First-principles data

cubic Fe₂Ga₃Si (space group Fd-3m, cubic) | r²SCAN | E_f -0.01 eV atom⁻¹
tetragonal Sr₂IrO₄ (space group I4/mmm, tetragonal) | r²SCAN | E_f -2.17 eV atom⁻¹
orthorhombic Tb₂Ni₃B₆ (space group Cmmm, orthorhombic) | r²SCAN | E_f -0.61 eV atom⁻¹
orthorhombic Ag₂GeSe₂S (space group Cmc2₁, orthorhombic) | HSE06+D3 | E_f -0.23 eV atom⁻¹
monoclinic HfZr₂O (space group C2/c, monoclinic) | r2SCAN+rVV10 | E_f -1.53 eV atom⁻¹
tetragonal Cu₄TiS₄ (space group I-42m, tetragonal) | r2SCANh | E_f -0.78 eV atom⁻¹
tetragonal FeCo₅Ga₂ (space group P4/mmm, tetragonal) | r²SCAN | E_f -0.18 eV atom⁻¹
rhombohedral K₃Mn₂O₈ (space group R-3m, rhombohedral) | r2SCAN+U | E_f -1.55 eV atom⁻¹
monoclinic Y₄Zn₂O (space group C2/m, monoclinic) | r²SCAN | E_f -1.10 eV atom⁻¹
orthorhombic LiSr₄CuO₄(CO₃)₂ (space group Amm2, orthorhombic) | r2SCAN+rVV10 | E_f -2.32 eV atom⁻¹
tetragonal Hf₂Ge (space group I4/mcm, tetragonal) | r2SCAN+rVV10 | E_f -0.74 eV atom⁻¹
Cu2BeGeTe4 (space group I-4) | r²SCAN | E_f -0.21 eV atom⁻¹